Relaxed structures from a DFT study of these cases:
- O on C's site with added H near the interface of SiO2 on 4H-SiC(11-20)
- O on C's site near the interface of SiO2 on 4H-SiC(11-20)

They can include metastable forms and reference structures, such as a clean host or a free molecule. Learned potentials proposed many of the starting structures, and made any amorphous part.

A periodic cell (C79H5O58Si106, charge +2, net moment 1 μB), relaxed in r2SCAN:
248
Lattice="10.6618 0 0 0 10.0772 0 0.455 0.5969 26.1351" pbc="T T T"
C 8.093 2.128 0.512
Si 2.793 0.175 0.609
C 2.813 2.094 0.578
C 4.539 7.093 0.65
Si 6.331 7.637 0.648
C 6.408 9.532 0.603
Si 8.107 0.227 0.699
Si 4.56 5.203 0.703
C 10.04 7.238 0.738
Si 1.009 2.651 0.756
Si 6.319 2.738 0.753
C 0.921 4.547 0.768
C 6.324 4.61 0.803
Si 9.91 5.369 0.769
C 1.077 9.532 0.751
Si 1.165 7.687 0.876
Si 5.434 0.166 2.144
Si 9.008 2.746 2.118
Si 0.111 0.19 2.209
C 5.449 2.054 2.249
Si 3.686 2.685 2.17
C 3.671 4.568 2.231
C 7.255 7.122 2.215
Si 3.705 7.729 2.234
Si 9.031 7.787 2.22
C 3.662 9.632 2.187
C 9 9.674 2.22
C 0.106 2.073 2.253
C 9.013 4.636 2.258
Si 1.898 5.179 2.272
Si 7.235 5.238 2.292
C 1.969 7.048 2.364
Si 2.784 0.184 3.729
Si 8.11 0.211 3.74
C 2.779 2.076 3.733
C 8.119 2.104 3.713
Si 6.361 7.747 3.749
C 6.341 9.631 3.717
Si 0.998 2.697 3.778
Si 6.337 2.698 3.767
C 1.001 4.578 3.81
C 6.333 4.587 3.806
Si 4.562 5.215 3.766
Si 9.894 5.228 3.79
C 4.594 7.115 3.767
C 9.897 7.13 3.778
Si 1.017 7.736 3.804
C 1.011 9.625 3.756
Si 0.114 0.185 5.287
Si 5.446 0.182 5.266
C 0.112 2.075 5.319
C 5.447 2.075 5.311
Si 3.669 2.7 5.276
Si 9 2.708 5.274
C 3.67 4.59 5.315
C 9.001 4.594 5.325
Si 1.896 5.219 5.321
Si 7.225 5.223 5.32
C 1.901 7.114 5.339
C 7.231 7.119 5.309
Si 3.677 7.741 5.285
Si 9.001 7.749 5.298
C 3.67 9.629 5.283
C 8.995 9.64 5.293
Si 2.778 0.187 6.811
Si 8.106 0.188 6.82
C 2.779 2.081 6.833
C 8.109 2.08 6.834
Si 1.001 2.703 6.844
Si 6.332 2.7 6.84
Si 4.561 5.223 6.841
Si 9.89 5.222 6.845
C 4.558 7.117 6.833
C 9.887 7.119 6.85
Si 1 7.744 6.841
Si 6.332 7.743 6.828
C 1 9.632 6.841
C 6.33 9.629 6.829
C 1.005 4.59 6.869
C 6.334 4.59 6.866
Si 3.66 7.746 8.342
Si 10.764 0.191 8.361
C 5.442 2.076 8.398
C 10.772 2.082 8.403
Si 3.667 2.709 8.361
Si 8.995 2.7 8.369
C 3.674 4.595 8.402
C 9.002 4.587 8.393
Si 1.896 5.22 8.388
Si 7.226 5.217 8.385
C 1.886 7.117 8.389
C 7.212 7.113 8.39
Si 8.983 7.742 8.362
C 3.661 9.635 8.369
C 8.99 9.629 8.375
Si 5.44 10.26 8.359
C 2.775 2.106 9.913
C 8.107 2.069 9.929
Si 0.995 2.708 9.935
Si 6.331 2.689 9.93
C 1.014 4.593 9.95
C 6.342 4.58 9.944
Si 4.572 5.218 9.927
Si 9.892 5.212 9.912
C 4.558 7.109 9.889
C 9.861 7.109 9.915
Si 6.326 7.739 9.909
Si 0.966 7.752 9.874
C 0.988 9.641 9.917
C 6.326 9.622 9.924
Si 2.761 10.292 9.877
Si 8.103 10.254 9.902
Si 3.561 7.828 11.264
C 1.843 7.115 11.429
Si 8.99 7.735 11.438
C 3.647 9.667 11.419
Si 5.433 10.247 11.448
Si 10.761 10.273 11.443
C 5.442 2.065 11.503
C 10.766 2.083 11.517
Si 3.667 2.685 11.456
Si 8.99 2.683 11.46
C 3.709 4.627 11.525
C 9.023 4.574 11.466
Si 1.91 5.212 11.473
Si 7.242 5.181 11.466
C 7.199 7.082 11.482
C 8.987 9.615 11.457
C 2.741 2.014 12.948
Si 0.898 7.795 12.851
C 8.086 2.025 13.012
Si 9.939 5.201 12.976
C 9.896 7.092 13.003
Si 6.473 7.721 13.043
C 0.994 9.618 13.007
C 6.285 9.578 13.005
Si 2.78 10.21 12.977
Si 8.09 10.208 12.995
Si 1.015 2.704 13.066
Si 6.341 2.658 13.054
C 6.402 4.55 13.052
C 1.082 4.609 13.053
Si 4.635 5.043 13.1
O 4.888 6.816 13.415
H 2.559 7.402 13.512
Si 3.581 2.534 14.483
Si 8.979 2.714 14.465
C 9.061 4.597 14.502
Si 7.319 5.268 14.545
C 2.211 7.12 14.542
C 3.795 9.445 14.46
C 9.003 9.548 14.485
Si 10.7 10.229 14.51
C 5.374 2.003 14.591
C 10.726 2.033 14.599
C 3.748 4.439 14.64
Si 2.015 5.222 14.595
C 7.309 7.142 14.575
Si 9.054 7.696 14.572
Si 5.501 10.201 14.613
Si 4.016 7.634 14.676
H 8.521 9.936 15.391
H 2.885 2.023 15.678
O 1.006 5.057 15.841
O 9.791 6.917 15.849
O 3.15 9.378 15.81
O 0.623 9.473 15.836
O 5.493 2.635 15.91
O 6.451 4.962 15.885
Si 10.054 5.293 15.942
O 6.26 9.46 15.867
O 8.457 2.328 15.981
O 0.344 2.424 16.002
O 4.874 7.253 15.982
Si 1.811 8.41 15.981
Si 5.021 4.22 16.065
Si 6.427 7.829 16.096
Si 9.687 2.783 16.979
O 9.629 4.41 17.234
O 1.68 7.556 17.311
O 4.375 4.58 17.468
O 7.131 7.476 17.486
O 9.669 2.033 18.362
Si 1.77 7.755 18.944
Si 4.595 4.252 19.044
Si 7.242 8.124 18.999
O 8.656 8.912 19.032
O 3.347 8.03 19.142
O 5.891 9.011 19.111
O 3.999 2.803 19.315
O 0.67 8.881 19.326
O 6.173 4.262 19.356
O 3.76 10.416 19.596
O 1.458 6.429 19.811
Si 4.44 9 19.834
O 3.827 5.338 19.925
Si 9.352 2.095 19.956
Si 9.906 9.206 20.046
O 7.8 2.404 20.217
O 7.25 7.073 20.203
Si 3.317 1.706 20.26
O 1.725 1.944 20.25
O 9.792 0.662 20.506
O 10.213 3.224 20.712
Si 6.901 3.657 20.683
Si 2.516 5.68 20.808
Si 1.026 2.955 21.307
O 1.818 4.359 21.385
O 7.756 4.834 21.361
O 9.785 8.375 21.409
O 4.623 8.611 21.383
Si 7.207 6.32 21.642
O 5.787 3.228 21.744
O 3.723 1.732 21.816
O 3.036 6.608 22.029
O 5.684 6.346 22.199
Si 4.432 7.358 22.394
Si 5.002 2.182 22.678
O 1.015 2.29 22.788
O 8.156 6.976 22.767
Si 9.021 8.339 22.832
O 5.919 0.905 22.974
O 8.017 9.568 23.115
Si 7.211 0.65 23.912
O 8.082 2.025 23.916
O 4.417 7.915 23.902
O 4.532 2.889 24.039
O 10.037 3.78 24.034
O 10.16 8.277 23.979
Si 0.852 3.135 24.158
O 2.219 4.023 24.332
O 7.582 4.565 24.426
Si 8.64 3.309 24.73
Si 3.634 3.672 25.111
Si 3.955 8.369 25.37
Si 10.301 8.993 25.407
O 6.476 10.469 25.366
O 4.311 5.103 25.52
Si 7.759 5.804 25.49
O 7.44 7.429 25.458
O 0.963 9.971 25.527
O 3.866 10.008 25.474
O 9.141 10.123 25.517
O 0.746 2.461 25.633
H 6.002 2.883 25.732
O 9.368 5.661 25.67
O 2.467 7.758 25.696
H 1.904 5.54 26.032

A periodic cell (C79H5O58Si106, charge -1), relaxed in r2SCAN:
248
Lattice="10.6618 0 0 0 10.0772 0 0.455 0.5969 26.1351" pbc="T T T"
C 8.105 2.119 0.516
Si 2.807 0.161 0.617
C 2.824 2.084 0.581
C 6.422 9.523 0.614
Si 8.121 0.216 0.712
Si 4.572 5.194 0.717
C 4.554 7.083 0.654
C 10.051 7.228 0.735
Si 6.346 7.628 0.663
Si 1.02 2.64 0.768
Si 6.331 2.729 0.768
C 0.934 4.536 0.77
C 6.338 4.601 0.81
Si 9.922 5.357 0.782
C 1.088 9.52 0.75
Si 1.177 7.675 0.883
Si 9.021 2.735 2.137
Si 0.128 0.176 2.222
Si 5.449 0.154 2.162
Si 3.697 2.674 2.185
C 3.685 4.558 2.232
C 7.271 7.112 2.217
Si 3.72 7.718 2.25
Si 9.047 7.776 2.234
C 3.676 9.622 2.183
C 9.016 9.663 2.221
C 5.462 2.043 2.252
C 0.119 2.061 2.255
C 9.027 4.626 2.261
Si 1.912 5.168 2.285
Si 7.249 5.229 2.308
C 1.983 7.037 2.361
Si 2.801 0.17 3.742
C 2.794 2.064 3.731
C 8.132 2.093 3.713
C 6.358 9.622 3.718
Si 8.128 0.199 3.758
Si 1.012 2.685 3.792
Si 6.35 2.687 3.784
C 1.016 4.566 3.808
C 6.349 4.577 3.808
Si 4.577 5.207 3.782
Si 9.91 5.219 3.805
C 4.611 7.105 3.767
C 9.914 7.12 3.777
Si 1.037 7.725 3.819
Si 6.377 7.737 3.767
C 1.028 9.614 3.753
Si 0.135 0.17 5.307
Si 5.462 0.17 5.288
C 0.126 2.06 5.314
C 5.463 2.066 5.312
Si 3.684 2.692 5.292
Si 9.017 2.698 5.292
C 3.688 4.581 5.309
C 9.017 4.585 5.324
Si 1.913 5.209 5.336
Si 7.24 5.215 5.338
C 1.92 7.104 5.333
C 7.248 7.111 5.308
Si 3.7 7.728 5.315
Si 9.018 7.739 5.318
C 3.687 9.617 5.273
C 9.015 9.63 5.291
Si 2.808 0.18 6.823
Si 8.127 0.174 6.838
C 2.793 2.071 6.82
C 8.127 2.071 6.832
C 4.571 7.113 6.845
C 9.907 7.111 6.846
C 1.023 9.62 6.843
C 6.357 9.62 6.825
Si 1.017 2.69 6.855
Si 6.349 2.695 6.859
C 1.02 4.571 6.857
C 6.352 4.584 6.864
Si 4.574 5.224 6.857
Si 9.912 5.215 6.861
Si 1.024 7.727 6.859
Si 6.342 7.731 6.852
C 3.71 9.646 8.328
C 5.468 2.072 8.397
C 10.789 2.074 8.392
Si 3.676 2.68 8.38
Si 9.02 2.697 8.383
C 3.69 4.572 8.382
C 9.024 4.584 8.389
Si 1.91 5.203 8.397
Si 7.25 5.215 8.399
C 1.893 7.08 8.362
C 7.248 7.109 8.384
Si 9.021 7.734 8.39
Si 3.651 7.763 8.432
C 9.009 9.623 8.372
Si 5.465 10.256 8.369
Si 10.782 10.262 8.389
C 2.782 2.027 9.888
C 8.136 2.066 9.928
Si 1.028 2.687 9.945
Si 6.36 2.688 9.942
C 1.027 4.575 9.941
C 6.377 4.571 9.936
Si 4.598 5.183 9.923
Si 9.92 5.224 9.925
C 4.644 7.054 9.896
C 9.914 7.116 9.918
Si 6.368 7.73 9.927
Si 1.074 7.764 9.912
C 0.972 9.649 9.925
C 6.352 9.62 9.924
Si 2.789 10.156 9.898
Si 8.135 10.248 9.922
Si 3.39 7.961 10.903
Si 3.676 2.638 11.411
C 3.712 4.499 11.411
C 5.469 2.064 11.491
C 10.784 2.087 11.522
Si 9.016 2.704 11.467
C 9.028 4.591 11.466
Si 1.956 5.199 11.48
Si 7.239 5.214 11.48
C 1.881 7.072 11.474
C 7.266 7.113 11.477
Si 9.067 7.741 11.466
C 9.016 9.628 11.469
C 3.714 9.679 11.501
Si 5.467 10.256 11.475
Si 10.79 10.268 11.47
C 2.758 2.033 12.935
C 8.089 2.071 13.008
Si 6.324 2.717 13.048
C 1.092 4.606 13.046
C 6.317 4.627 13.037
Si 4.427 5.085 13.048
Si 9.968 5.232 12.973
C 9.976 7.118 13.02
Si 1.102 7.742 13.015
Si 6.491 7.781 13.011
C 1.025 9.62 13.014
C 6.345 9.63 13.012
Si 2.792 10.241 13.004
Si 8.118 10.244 13.002
Si 1.039 2.726 13.067
H 3.177 5.964 13.076
O 4.909 7.123 13.179
Si 3.914 7.701 14.438
Si 3.58 2.529 14.488
Si 8.992 2.745 14.451
C 9.045 4.623 14.487
Si 7.285 5.305 14.508
C 2.135 7.222 14.545
C 7.317 7.17 14.547
C 3.776 9.528 14.485
C 9.027 9.569 14.488
Si 10.736 10.227 14.516
C 5.391 2.027 14.594
C 10.737 2.042 14.594
Si 2.06 5.325 14.559
Si 9.072 7.711 14.55
Si 5.498 10.227 14.597
C 3.739 4.39 14.691
H 8.542 9.95 15.394
H 2.897 1.932 15.653
O 0.994 5.073 15.788
O 4.804 7.261 15.764
O 3.142 9.43 15.836
O 5.552 2.647 15.922
O 6.444 5.001 15.879
Si 10.059 5.322 15.907
O 9.756 6.939 15.876
O 0.627 9.497 15.876
O 6.235 9.467 15.866
O 0.364 2.432 16.008
O 8.474 2.355 15.98
Si 5.024 4.221 16.027
Si 6.34 7.822 16.002
Si 1.825 8.409 15.966
Si 9.711 2.819 16.948
O 9.652 4.439 17.226
O 1.686 7.611 17.358
O 4.403 4.585 17.466
O 6.971 7.479 17.463
O 9.684 2.077 18.354
Si 7.194 8.121 18.942
Si 4.596 4.256 19.019
Si 1.763 7.778 18.953
O 8.637 8.873 18.995
O 3.347 8.003 19.23
O 5.887 9.06 19.17
O 4.065 2.779 19.317
O 6.161 4.316 19.394
O 0.669 8.906 19.376
O 3.703 10.403 19.636
O 1.429 6.455 19.838
Si 9.338 2.109 19.924
O 3.775 5.286 19.93
Si 4.431 9.008 19.866
Si 9.871 9.204 20.015
O 1.738 2.006 20.247
O 7.788 2.429 20.201
O 7.222 7.077 20.171
Si 3.324 1.727 20.259
O 9.735 0.66 20.474
O 10.19 3.21 20.739
Si 6.903 3.681 20.685
Si 2.489 5.693 20.808
Si 1.011 2.978 21.316
O 1.762 4.401 21.428
O 7.769 4.853 21.364
O 9.75 8.393 21.398
O 4.626 8.638 21.426
Si 7.198 6.339 21.61
O 3.731 1.762 21.818
O 5.818 3.241 21.775
O 3.038 6.612 22.03
O 5.677 6.344 22.179
Si 4.432 7.36 22.398
Si 5.012 2.196 22.684
O 1.024 2.289 22.791
O 8.131 6.997 22.752
Si 9.007 8.351 22.826
O 5.917 0.913 22.987
O 8.01 9.58 23.122
Si 7.21 0.659 23.926
O 8.086 2.029 23.922
O 4.429 7.89 23.916
O 4.539 2.891 24.048
O 10.048 3.771 24.041
O 10.15 8.28 23.971
Si 0.865 3.13 24.165
O 2.232 4.018 24.334
O 7.599 4.564 24.431
Si 8.651 3.306 24.748
Si 3.642 3.666 25.129
Si 3.969 8.355 25.384
Si 10.307 8.984 25.412
O 6.483 10.469 25.376
O 4.323 5.098 25.524
Si 7.771 5.797 25.505
O 7.453 7.421 25.462
O 0.97 9.962 25.522
O 3.875 9.995 25.471
O 9.149 10.117 25.518
O 0.763 2.453 25.633
H 6.02 2.888 25.736
O 9.382 5.653 25.674
O 2.476 7.75 25.694
H 1.915 5.53 26.035

A periodic cell (C79H5O58Si106, net moment 1 μB), relaxed in r2SCAN:
248
Lattice="10.6618 0 0 0 10.0772 0 0.455 0.5969 26.1351" pbc="T T T"
C 8.105 2.121 0.519
Si 2.806 0.163 0.617
C 2.824 2.085 0.586
C 6.422 9.525 0.614
Si 8.122 0.218 0.71
Si 4.573 5.195 0.717
C 4.553 7.085 0.657
C 10.05 7.229 0.736
Si 6.345 7.63 0.661
Si 1.021 2.642 0.77
Si 6.332 2.731 0.767
C 0.934 4.538 0.776
C 6.338 4.603 0.813
Si 9.922 5.36 0.782
C 1.087 9.521 0.751
Si 1.175 7.677 0.884
Si 9.022 2.737 2.135
Si 0.128 0.179 2.221
Si 5.45 0.158 2.159
Si 3.698 2.677 2.184
C 3.686 4.56 2.237
C 7.271 7.115 2.22
Si 3.72 7.72 2.248
Si 9.047 7.779 2.231
C 3.676 9.624 2.19
C 9.016 9.666 2.225
C 5.463 2.046 2.256
C 0.12 2.063 2.261
C 9.028 4.628 2.265
Si 1.912 5.171 2.286
Si 7.25 5.232 2.306
C 1.983 7.041 2.368
Si 2.803 0.175 3.743
C 2.795 2.068 3.737
C 8.134 2.097 3.718
C 6.359 9.625 3.722
Si 8.129 0.203 3.756
Si 1.013 2.688 3.793
Si 6.352 2.691 3.782
C 1.017 4.57 3.816
C 6.35 4.581 3.812
Si 4.578 5.208 3.781
Si 9.911 5.222 3.805
C 4.612 7.108 3.773
C 9.916 7.124 3.782
Si 1.037 7.728 3.82
Si 6.38 7.74 3.764
C 1.029 9.617 3.76
Si 0.136 0.176 5.307
Si 5.466 0.176 5.285
C 0.129 2.066 5.323
C 5.465 2.069 5.316
Si 3.686 2.693 5.29
Si 9.018 2.702 5.291
C 3.688 4.583 5.317
C 9.018 4.59 5.331
Si 1.913 5.211 5.338
Si 7.242 5.218 5.336
C 1.923 7.107 5.344
C 7.253 7.114 5.311
Si 3.701 7.732 5.309
Si 9.023 7.744 5.316
C 3.691 9.621 5.285
C 9.016 9.634 5.298
Si 2.806 0.178 6.829
Si 8.13 0.182 6.839
C 2.796 2.072 6.829
C 8.127 2.078 6.838
C 4.583 7.111 6.845
Si 6.356 7.738 6.846
C 1.024 9.625 6.85
C 6.356 9.626 6.831
Si 1.018 2.694 6.859
Si 6.35 2.698 6.856
C 1.021 4.58 6.869
C 6.352 4.587 6.87
Si 4.577 5.219 6.857
Si 9.91 5.22 6.862
C 9.914 7.117 6.853
Si 1.03 7.734 6.865
C 5.463 2.078 8.4
C 10.787 2.077 8.402
Si 3.678 2.691 8.376
Si 9.015 2.703 8.385
C 3.688 4.581 8.395
C 9.019 4.592 8.396
Si 1.909 5.211 8.404
Si 7.245 5.222 8.399
C 1.913 7.1 8.389
C 7.253 7.117 8.385
Si 3.682 7.743 8.392
Si 9.027 7.743 8.388
C 3.701 9.629 8.36
C 9.015 9.631 8.38
Si 5.467 10.261 8.373
Si 10.79 10.262 8.39
C 2.774 2.044 9.886
C 8.129 2.081 9.933
Si 1.013 2.697 9.948
Si 6.353 2.701 9.943
C 1.016 4.586 9.948
C 6.364 4.588 9.944
Si 4.586 5.187 9.94
Si 9.907 5.23 9.93
C 4.63 7.076 9.905
C 9.924 7.123 9.925
Si 6.38 7.745 9.919
Si 1.055 7.752 9.924
C 1.002 9.639 9.933
C 6.355 9.632 9.924
Si 2.788 10.224 9.896
Si 8.137 10.263 9.923
Si 3.521 7.901 11.098
Si 3.657 2.63 11.416
C 3.673 4.485 11.426
C 5.455 2.082 11.489
C 10.779 2.098 11.524
Si 9.01 2.723 11.469
C 9.016 4.609 11.475
Si 1.932 5.195 11.48
Si 7.224 5.237 11.484
C 1.919 7.087 11.479
C 7.277 7.136 11.463
Si 9.069 7.758 11.467
C 9.023 9.646 11.467
C 3.701 9.682 11.47
Si 5.476 10.28 11.469
Si 10.795 10.275 11.475
C 2.744 2.025 12.935
C 8.094 2.105 13.009
C 6.293 4.63 13.042
Si 9.952 5.248 12.986
C 9.969 7.13 13.02
O 4.879 7.491 12.955
Si 1.09 7.745 13.024
Si 6.505 7.869 12.969
C 1.015 9.623 13.014
C 6.382 9.709 13.002
Si 2.774 10.241 13.003
Si 8.137 10.29 13.003
Si 1.031 2.733 13.075
Si 6.319 2.706 13.057
C 1.089 4.625 13.064
Si 4.415 4.901 13.087
H 3.549 6.077 13.184
Si 3.91 7.713 14.325
Si 3.543 2.46 14.525
Si 8.987 2.765 14.46
C 9.019 4.642 14.492
Si 7.256 5.322 14.505
C 2.136 7.202 14.519
C 7.288 7.184 14.504
Si 9.048 7.73 14.545
C 3.756 9.532 14.482
C 9.021 9.588 14.49
Si 10.735 10.232 14.529
C 5.375 2.025 14.606
C 10.731 2.056 14.604
Si 2.01 5.304 14.625
Si 5.49 10.227 14.593
C 3.66 4.311 14.726
H 8.531 9.967 15.395
O 4.799 7.208 15.619
H 2.869 1.802 15.659
O 0.939 5.099 15.832
O 3.146 9.43 15.834
O 5.531 2.644 15.93
O 6.405 5.005 15.862
Si 9.998 5.344 15.933
O 9.701 6.958 15.883
O 6.201 9.447 15.858
O 0.636 9.474 15.863
O 8.459 2.36 15.976
O 0.347 2.46 16.013
Si 4.992 4.213 16.042
Si 6.308 7.803 15.969
Si 1.846 8.395 15.963
Si 9.686 2.827 16.96
O 9.593 4.448 17.236
O 1.69 7.582 17.34
O 6.91 7.449 17.436
O 4.381 4.595 17.473
O 9.674 2.08 18.356
Si 1.744 7.763 18.944
Si 7.16 8.091 18.922
Si 4.575 4.259 19.031
O 8.61 8.83 18.964
O 3.321 8.011 19.22
O 5.864 9.04 19.151
O 4.02 2.791 19.319
O 0.633 8.881 19.338
O 6.144 4.301 19.387
O 3.709 10.41 19.627
O 1.415 6.442 19.83
Si 9.319 2.092 19.929
O 3.77 5.304 19.936
Si 4.414 9.004 19.861
Si 9.838 9.174 19.991
O 7.769 2.421 20.194
O 7.19 7.052 20.154
Si 3.306 1.721 20.263
O 1.716 1.977 20.258
O 9.697 0.63 20.447
Si 6.888 3.674 20.682
O 10.172 3.182 20.756
Si 2.473 5.688 20.813
Si 0.998 2.96 21.323
O 1.751 4.384 21.416
O 7.752 4.846 21.362
O 9.729 8.374 21.382
O 4.608 8.629 21.419
Si 7.177 6.331 21.605
O 3.719 1.754 21.821
O 5.8 3.236 21.77
O 3.014 6.609 22.036
O 5.657 6.336 22.177
Si 4.414 7.354 22.395
Si 5 2.19 22.684
O 8.108 6.998 22.745
O 1.021 2.281 22.802
Si 8.996 8.345 22.816
O 5.909 0.909 22.988
O 8.009 9.582 23.121
Si 7.205 0.657 23.922
O 8.081 2.028 23.925
O 4.42 7.889 23.914
O 10.046 3.772 24.045
O 10.141 8.277 23.964
O 4.535 2.886 24.051
Si 0.862 3.128 24.17
O 2.228 4.019 24.341
O 7.596 4.564 24.434
Si 8.648 3.306 24.745
Si 3.64 3.667 25.128
Si 3.967 8.354 25.381
Si 10.306 8.982 25.403
O 6.482 10.468 25.378
O 4.322 5.097 25.529
Si 7.771 5.798 25.504
O 7.453 7.423 25.465
O 0.971 9.959 25.523
O 3.875 9.994 25.477
O 9.151 10.117 25.521
O 0.76 2.453 25.642
H 6.018 2.886 25.739
O 9.381 5.653 25.678
O 2.477 7.747 25.702
H 1.916 5.531 26.04

A periodic cell (C79H5O58Si106, charge +1), relaxed in r2SCAN:
248
Lattice="10.6618 0 0 0 10.0772 0 0.455 0.5969 26.1351" pbc="T T T"
C 8.093 2.129 0.52
Si 2.794 0.175 0.613
C 2.812 2.095 0.584
C 6.409 9.534 0.612
Si 8.108 0.228 0.709
Si 4.561 5.205 0.711
C 4.542 7.094 0.653
C 10.041 7.238 0.743
Si 6.333 7.639 0.656
Si 1.009 2.651 0.765
Si 6.32 2.74 0.762
C 0.922 4.547 0.775
C 6.326 4.612 0.81
Si 9.911 5.369 0.779
C 1.077 9.531 0.754
Si 1.166 7.687 0.882
Si 9.009 2.746 2.13
Si 0.114 0.189 2.217
Si 5.436 0.167 2.153
Si 3.687 2.686 2.178
C 3.673 4.569 2.235
C 7.26 7.123 2.218
Si 3.708 7.73 2.237
Si 9.035 7.787 2.229
C 3.663 9.633 2.188
C 9.003 9.674 2.226
C 0.108 2.073 2.26
C 5.451 2.055 2.255
C 9.016 4.636 2.265
Si 1.901 5.179 2.281
Si 7.238 5.239 2.3
C 1.972 7.049 2.368
Si 2.788 0.186 3.733
C 2.782 2.077 3.736
C 8.121 2.104 3.719
C 6.345 9.632 3.721
Si 8.115 0.211 3.751
Si 1 2.697 3.788
Si 6.339 2.698 3.776
C 1.005 4.579 3.817
C 6.337 4.588 3.811
Si 4.566 5.216 3.773
Si 9.898 5.229 3.801
C 4.6 7.115 3.762
C 9.903 7.13 3.783
Si 1.022 7.736 3.814
Si 6.367 7.748 3.755
C 1.014 9.626 3.76
Si 0.118 0.185 5.298
Si 5.451 0.183 5.274
C 0.115 2.076 5.324
C 5.451 2.076 5.315
Si 3.672 2.701 5.282
Si 9.004 2.709 5.286
C 3.675 4.59 5.316
C 9.006 4.595 5.333
Si 1.901 5.22 5.333
Si 7.23 5.223 5.33
C 1.908 7.116 5.344
C 7.241 7.119 5.308
Si 3.686 7.742 5.281
Si 9.01 7.749 5.31
C 3.675 9.63 5.279
C 8.999 9.64 5.298
Si 2.782 0.189 6.812
Si 8.112 0.186 6.833
C 2.782 2.082 6.83
C 8.114 2.081 6.84
Si 6.337 2.701 6.85
Si 4.567 5.224 6.846
C 4.573 7.118 6.81
Si 6.348 7.743 6.833
C 1.004 9.634 6.845
C 6.337 9.63 6.83
Si 1.004 2.703 6.856
C 1.01 4.591 6.875
C 6.341 4.591 6.87
Si 9.897 5.223 6.86
C 9.898 7.12 6.856
Si 1.009 7.745 6.856
Si 3.67 7.744 8.312
C 5.444 2.076 8.398
C 10.776 2.083 8.41
Si 3.669 2.714 8.364
Si 9 2.7 8.384
C 3.678 4.595 8.399
C 9.011 4.589 8.403
Si 1.9 5.222 8.404
Si 7.236 5.217 8.396
C 1.897 7.12 8.396
C 7.242 7.113 8.384
Si 9.013 7.741 8.385
C 3.662 9.638 8.356
C 8.996 9.628 8.382
Si 5.443 10.259 8.366
Si 10.768 10.265 8.379
C 4.573 7.106 9.813
Si 2.75 0.24 9.863
C 2.771 2.12 9.902
C 8.107 2.067 9.932
Si 6.332 2.692 9.937
C 6.344 4.582 9.943
Si 4.573 5.22 9.931
Si 9.901 5.213 9.935
C 9.901 7.11 9.943
Si 1.016 7.748 9.925
Si 6.346 7.731 9.901
C 0.992 9.639 9.924
C 6.328 9.618 9.922
Si 8.109 10.248 9.918
Si 0.994 2.715 9.953
C 1.022 4.602 9.965
Si 3.657 7.882 11.202
C 3.625 9.712 11.375
Si 5.425 10.264 11.444
C 5.441 2.07 11.494
C 10.764 2.073 11.523
Si 3.664 2.685 11.456
Si 8.99 2.679 11.472
C 3.714 4.61 11.527
C 9.017 4.571 11.474
Si 1.935 5.221 11.501
Si 7.233 5.177 11.48
C 1.969 7.124 11.478
C 7.216 7.075 11.476
Si 9.028 7.725 11.484
C 8.989 9.609 11.465
Si 10.77 10.25 11.476
H 4.857 7.858 12.075
C 2.732 2.012 12.937
C 8.077 2.018 13.011
Si 9.936 5.212 12.99
C 9.956 7.097 13.02
Si 1.088 7.727 13.029
Si 6.392 7.728 12.999
C 0.998 9.599 13.021
C 6.278 9.603 13.001
Si 2.758 10.209 12.96
Si 8.081 10.203 13.002
Si 6.329 2.646 13.06
Si 1.008 2.705 13.075
C 6.377 4.527 13.052
C 1.071 4.604 13.062
Si 4.596 4.998 13.143
O 4.786 6.654 13.544
C 3.765 9.425 14.416
Si 3.542 2.503 14.495
Si 8.964 2.707 14.464
C 9.026 4.589 14.502
Si 7.278 5.269 14.534
C 7.255 7.141 14.542
C 8.987 9.536 14.485
Si 10.696 10.204 14.522
C 5.345 1.991 14.594
C 10.711 2.02 14.606
Si 1.962 5.254 14.63
C 2.083 7.131 14.558
Si 3.859 7.589 14.632
Si 9.026 7.681 14.556
Si 5.463 10.185 14.605
C 3.684 4.391 14.668
H 8.501 9.92 15.39
H 2.854 1.927 15.665
O 3.08 9.342 15.75
O 5.471 2.626 15.915
O 0.939 5.005 15.861
O 6.402 4.969 15.877
O 9.712 6.898 15.871
O 0.573 9.45 15.87
O 6.218 9.451 15.863
O 8.432 2.308 15.977
O 0.318 2.398 16.019
Si 9.997 5.279 15.951
O 4.77 7.279 15.962
Si 1.743 8.344 15.975
Si 4.979 4.208 16.056
Si 6.332 7.81 16.062
Si 9.658 2.766 16.974
O 9.569 4.389 17.244
O 1.638 7.57 17.367
O 4.349 4.569 17.474
O 7.041 7.47 17.47
O 9.647 2.019 18.366
Si 4.563 4.264 19.045
Si 1.737 7.778 18.975
Si 7.204 8.113 18.971
O 8.63 8.888 19.017
O 5.871 9.021 19.137
O 3.318 8.032 19.194
O 3.991 2.809 19.343
O 6.137 4.296 19.377
O 0.649 8.914 19.369
O 3.743 10.423 19.62
O 3.775 5.339 19.925
O 1.413 6.461 19.861
Si 4.422 9.004 19.854
Si 9.316 2.094 19.95
Si 9.862 9.207 20.044
O 7.766 2.421 20.204
O 7.226 7.07 20.191
Si 3.3 1.714 20.276
O 1.706 1.95 20.265
O 9.721 0.657 20.518
O 10.182 3.212 20.723
Si 6.876 3.673 20.683
Si 2.48 5.691 20.824
Si 0.998 2.958 21.314
O 1.778 4.369 21.402
O 7.743 4.839 21.367
O 9.747 8.374 21.411
O 4.607 8.62 21.407
Si 7.189 6.327 21.631
O 3.705 1.741 21.835
O 5.777 3.236 21.759
O 3.022 6.601 22.052
O 5.667 6.341 22.193
Si 4.419 7.355 22.401
Si 4.991 2.189 22.686
O 0.999 2.29 22.797
O 8.127 6.982 22.771
Si 8.999 8.34 22.837
O 5.909 0.912 22.984
O 8.001 9.571 23.131
Si 7.201 0.658 23.921
O 8.078 2.029 23.925
O 4.418 7.906 23.913
O 10.035 3.784 24.046
O 10.143 8.276 23.982
O 4.531 2.89 24.053
Si 0.849 3.136 24.165
O 2.217 4.023 24.337
O 7.582 4.567 24.435
Si 8.637 3.311 24.741
Si 3.63 3.674 25.121
Si 3.957 8.367 25.377
Si 10.298 8.992 25.411
O 6.472 10.476 25.377
O 4.309 5.105 25.527
Si 7.759 5.806 25.498
O 7.441 7.431 25.464
O 0.962 9.969 25.529
O 3.864 10.006 25.477
O 9.142 10.124 25.525
O 0.747 2.462 25.64
H 6.004 2.89 25.738
O 9.369 5.664 25.678
O 2.468 7.758 25.702
H 1.904 5.54 26.039
